Calculated properties

## N1 Ti2 [P4$_2$/mnm, No. 136], B interstitial ($\mathrm{B_{i}}$), in equilibrium with B$_2$H$_6$ and H$_2$ at 1 bar each, compound phases excluded
RPBE on rescaled r2SCAN geometries results
remark: not checked against measurements
log10 of the equilibrium concentration of dissolved B in atoms per host atom at 100 °C: -2.3